Simulation summary

When the initial uptake of MoCl5 after the inhibitor trimethoxy(propyl)silane (100 Pa; a full layer wherever it stays) on Si(100)-(2×1), with one H on each dimer atom versus amorphous SiO2 with 4.1 OH per nm² (precursor at 10 Pa) is calculated with transition-state theory on optB88-vdW//r²SCAN+rVV10 (no better than guessing on published processes) (remark: r2SCAN+rVV10 missed its lab check on sticking probabilities; first steps on ideal surfaces, not a film's selectivity; one patch of a glass that a learned potential made; the slab has a lower form; this approach missed its lab check on selectivity; uptake on SiO2 may be too low), the base-10 logarithm of the ratio of uptake rates on H-passivated Si versus SiO₂ at 250 °C is 17.2, the base-10 logarithm of the ratio of uptake rates on H-passivated Si versus SiO₂ at 400 °C is 13.5 and the base-10 logarithm of the ratio of uptake rates on H-passivated Si versus SiO₂ at 550 °C is -3.0.